Computed values

crystal & system & method & remark & result \\
\hline
gaseous MoCl(NCMe) & name: (acetonitrile)chloromolybdenum & binary-encounter-Bethe (BEB) theory on Hartree-Fock orbitals with an ωB97M-V threshold & not checked against measurements; Hartree-Fock's electronic state may differ from DFT's; a ground state's spin is unsure & peak value of the total electron ionisation cross-section Q$_{ion}$ 15.5 Å²; electron kinetic energy at the ionisation cross-section peak (E$_{peak}$) 69 eV \\
gaseous triazole & name: 1,2,4-triazole & binary-encounter-Bethe (BEB) theory on Hartree-Fock orbitals with an ωB97M-V threshold & - & peak value of the total electron ionisation cross-section Q$_{ion}$ 8.80 Å² \\
gaseous RhMe(CO)3 & name: tricarbonyl(methyl)rhodium & binary-encounter-Bethe (BEB) theory on Hartree-Fock orbitals with an ωB97M-V threshold & not checked against measurements; Hartree-Fock's electronic state may differ from DFT's & peak value of the total electron ionisation cross-section Q$_{ion}$ 15.8 Å²; electron kinetic energy at the ionisation cross-section peak (E$_{peak}$) 88 eV \\
gaseous CuCp(SMe2) & name: (cyclopentadienyl)(dimethyl sulfide)copper & binary-encounter-Bethe (BEB) theory on Hartree-Fock orbitals with an ωB97M-V threshold & not checked against measurements; its ionization threshold is unsure; Hartree-Fock's electronic state may differ from DFT's & peak value of the total electron ionisation cross-section Q$_{ion}$ 22.4 Å²; electron kinetic energy at the ionisation cross-section peak (E$_{peak}$) 82 eV \\